Calculated properties

Nb5GaSb2(100) (I4/mcm), Nb-terminated, with Sb beneath | DFT (r2SCAN) | azimuthally averaged tensile surface stress 2.2 N/m
Y2Au2In(100) (P4/mbm), terminated by a half-occupied layer of In, with Au beneath | DFT (r2SCAN) | work function 4.13 eV
AgGaSiS4 (I-4), antisite Ga on the Ag sublattice (Ga(Ag)) | r2SCAN with HSE06 band edges | 300 K emission peak width (FWHM) for capture of a VBM hole by the 0 charge state 0.45 eV
SmAuSn(10-10) (P6_3mc), AuSn-terminated, with 2 Sm beneath | DFT (r2SCAN) | work function 4.48 eV
Ag4SiO4(100) (P4_2/n), terminated by Ag (out of AgO), with O (out of AgO), Ag, O, Si, O, Ag, AgO, AgO and Ag beneath | DFT (r2SCAN) | outward relaxation of surface Ag atoms relative to the slab center -0.80 Å
CaGe(BO3)2 (R-3), Li substituting for Ca (Li(Ca)), at the defect's most favorable μ limit | r2SCAN with HSE06 band edges (remark: further charges may be stable) | defect formation energy at mid-gap 0.54 eV
cubic ZrOS(111), terminated by 3 S, with 3 Zr beneath, from the bulk band edges | DFT (r2SCAN) | EA 4.30 eV
Ba2Al6O11 (Pnnm), (010) surface, ending in 2 Al over O, from the bulk band edges | DFT (r2SCAN) | VBM depth below vacuum 6.73 eV
K2Hg7(10-11) (P-3m1), terminated by a half-occupied layer of K, with Hg beneath | DFT (r2SCAN) | outward relaxation of surface K atoms relative to the slab center -0.21 Å
SnB2O3F2(10-10) (P31m), terminated by a half-occupied layer of SnO, with BF beneath | DFT (r2SCAN) | outward relaxation of surface Sn atoms relative to the slab center -0.28 Å | outward relaxation of surface O atoms relative to the slab center -0.77 Å
baddeleyite (ZrO2), Sc–Ti complex (Sc(Zr)–Ti(Zr)) | DFT (r2SCAN) | pair binding energy (energy released on pairing) for (Sc(Zr)-Ti(Zr))^1- from Sc(Zr)^1- + Ti(Zr)^0 0.09 eV | pair binding energy (energy released on pairing) for (Sc(Zr)-Ti(Zr))^2- from Sc(Zr)^1- + Ti(Zr)^1- -0.16 eV
Sr2GaAsSe5(010) (Cmc2_1), AsSe-terminated, with Se beneath, from the bulk band edges | hybrid DFT (HSE06) | EA 4.28 eV
Sr3Ga2As4(110) (C2/c), As-terminated, with Ga beneath, from the bulk band edges | hybrid DFT (HSE06) | EA 2.39 eV
GdAu2Si2(001) (I4/mmm), terminated by 2 Au, with Si beneath | DFT (r2SCAN) | work function 4.40 eV
CaSiP2(001) (P4_12_12), terminated by 2 P, with Ca beneath, from the bulk band edges | hybrid DFT (HSE06) | EA 3.85 eV
HfCo2Si2(101) (I4/mmm), terminated by a half-occupied layer of Hf, with Co beneath | DFT (r2SCAN) | surface energy σ 2.78 J m⁻²